Simulation summary

Platinum substituting for silicon (PtSi) in zinc-blende silicon carbide (3C polytype, charge +1, spin 1/2, about C1 symmetry, nucleus: C with 3 Si at 1.86 to 1.91 Å and 1 Pt at 2.02 Å, 2.02 Å from the atom with the most spin) was studied in HSE06, where its A_iso(¹³C) equals 13.2 MHz, its anisotropic ¹³C HFC A_aniso (A∥ = A_iso + 2A_aniso) equals 12.2 MHz, its ∫(ρ↑ − ρ↓) dV over the atom's Voronoi cell equals 0.119 electrons, its atomic s spin population ρs (PAW sphere) equals 0.004 electrons and its PAW-sphere p spin population of the atom equals 0.059 electrons.

Within HSE06, a defect pair of a substitutional arsenic atom and a carbon self-interstitial (As_{C}–C_{i}) in diamond (carbon) (charge +2, spin 1/2, about Cs symmetry, nucleus: C with 4 C at 1.35 to 1.55 Å, 2.3 Å from the atom with the most spin) is found to have an A_iso(¹³C) of 34.4 MHz, an anisotropic ¹³C HFC A_aniso (A∥ = A_iso + 2A_aniso) of 3.59 MHz, a ∫(ρ↑ − ρ↓) dV over the atom's Voronoi cell of 0.023 electrons, an atomic s spin population ρs (PAW sphere) of 0.005 electrons and a PAW-sphere p spin population of the atom of 0.015 electrons.